Calculated properties

r2SCAN meta-GGA predicts that Mo5Sn (P2/m, No. 10) has a lattice constant a of 4.476 Å, a lattice constant b of 3.249 Å, a lattice constant c of 7.091 Å, a density of 10.15 g/cm³, a mean distance to the nearest neighbour of 2.723 Å and a mean distance from Sn to its 14 nearest neighbours of 2.971 Å.

DFT (PBEsol) predicts that La2RuP (Amm2, No. 38) has a lattice constant a of 4.125 Å, a lattice constant b of 4.200 Å, a lattice constant c of 10.57 Å, a density of 7.436 g/cm³ and a mean distance to the nearest neighbour of 2.752 Å.

r2SCAN meta-GGA gives AlSb ((111) biaxial strain, ε = +1%) a lattice constant a of 6.215 Å, a density of 4.117 g/cm³, a mean distance to the nearest neighbour of 2.679 Å, a shortest distance from Sb to its first shell of neighbours of 2.679 Å, a longest distance from Sb to its first shell of neighbours of 2.695 Å and a strain normal to the (111) plane of -0.505 %. In the lab, unstrained AlSb (cubic, F-43m) shows a density of 4.26 g/cm³ (298 K). In the lab, unstrained AlSb (zincblende, F-43m) shows a = 6.136 Å (298 K).

r2SCAN meta-GGA predicts that CsBaIrH6 (F-43m) has a lattice constant a of 8.377 Å, a density of 5.293 g/cm³ and a mean distance to the nearest neighbour of 1.971 Å.

r2SCAN meta-GGA predicts that HgZn3SeTe3 (P3m1) has a lattice constant a of 4.311 Å, a lattice constant c of 14.27 Å, a density of 6.207 g/cm³ and a mean distance to the nearest neighbour of 2.607 Å.

r2SCAN meta-GGA predicts that CdIn2SnO6 (R3, No. 146) has a lattice constant a of 5.515 Å, a lattice constant c of 14.62 Å, a density of 7.198 g/cm³, a mean distance to the nearest neighbour of 2.105 Å, a shortest distance from Cd to its first shell of neighbours of 2.207 Å and a longest distance from Cd to its first shell of neighbours of 2.477 Å.

r2SCAN meta-GGA gives AlBP2 (P-4m2, No. 115) (-1.5% axial strain in the [110] direction) a lattice constant a of 3.470 Å, a lattice constant c of 5.226 Å, a density of 2.632 g/cm³, a mean distance to the nearest neighbour of 2.114 Å, a shortest distance from Al to its first shell of neighbours of 2.307 Å and a longest distance from Al to its first shell of neighbours of 2.307 Å.

r2SCAN meta-GGA gives Al3PAs2 (I-4m2, No. 119) (at 3 GPa) a lattice constant a of 3.922 Å, a lattice constant c of 16.61 Å, a density of 3.402 g/cm³, a mean distance to the nearest neighbour of 2.391 Å, a shortest distance from P to its first shell of neighbours of 2.364 Å and a longest distance from P to its first shell of neighbours of 2.364 Å.

r2SCAN meta-GGA gives 10H-ZnS ((0001) biaxial strain, ε = -0.8%) a lattice constant a of 3.779 Å, a lattice constant c of 31.29 Å, a density of 4.180 g/cm³, a mean distance to the nearest neighbour of 2.323 Å, a shortest distance from S to its first shell of neighbours of 2.323 Å and a longest distance from S to its first shell of neighbours of 2.334 Å. As measured, unstrained ZnS (phase not stated) has a density of 4.09 g/cm³ (300 K). As measured, unstrained ZnS (wurtzite 10H, P63mc) has a = 3.824, c = 31.2 Å.

HSE06 hybrid DFT predicts that LiTlSSe (Cc) has a lattice constant a of 8.322 Å, a lattice constant b of 8.322 Å, a lattice constant c of 7.168 Å, a density of 5.270 g/cm³, a mean distance to the nearest neighbour of 2.492 Å and a β of the conventional cell of 125.1 °.

r2SCAN meta-GGA predicts that scheelite-type ScVO4 (I4_1/a, No. 88) ((001) biaxial strain, ε = -1.5%) has a lattice constant a of 4.779 Å, a lattice constant c of 10.78 Å, a density of 4.315 g/cm³, a mean distance to the nearest neighbour of 1.792 Å, a shortest distance from V to its first shell of neighbours of 1.720 Å and a longest distance from V to its first shell of neighbours of 1.720 Å. In experiments on unstrained ScVO4 (I41/amd), the density is 3600 kg/m³.

r2SCAN meta-GGA predicts that Al2B3N5 (Imm2, No. 44) ((001) biaxial strain, ε = -2%) has a lattice constant a of 2.704 Å, a lattice constant b of 13.45 Å, a lattice constant c of 4.053 Å, a density of 3.525 g/cm³, a mean distance to the nearest neighbour of 1.624 Å and a shortest distance from Al to its first shell of neighbours of 1.816 Å.